dissociation of adsorbed CH3C(CH2)CH3 into adsorbed CH3C(CH)CH3 and H on Ru(10-11) / r²SCAN+rVV10//rev-vdW-DF2 (remark: not checked against measurements) / reaction energy (each species adsorbed separately) -0.48 eV
reaction MoO2(acac)2* + O* → MoO2(CH3C(O)CC(CH3)O)(acac)* + OH* on Mo(110), acac: acetylacetonate / rev-vdW-DF2 (remark: this method puts whole depositions too far uphill; close to its periodic image, so may depend on the cell's size) / reaction energy (each species adsorbed separately) -0.04 eV